DFT results

a free-standing (101) film of 6 cation layers cut from tetragonal (P42/nmc) ZrO2 (indexed on a 3.6 × 3.6 × 5.2 Å cell, with 2 H2O taken up on each face per 45 Å² cell) was studied in r²SCAN+rVV10 (remark: not checked against measurements), where its surface excess stress parallel to the cell edge of length 7.19 Å (positive values indicate tension) equals 2.92 N/m, its surface stress f_⊥ (perpendicular to the 7.19 Å cell edge, positive for tension) equals 3.48 N/m and its abs. shear surface stress (along the 7.19 Å cell axis) equals 0.01 N/m.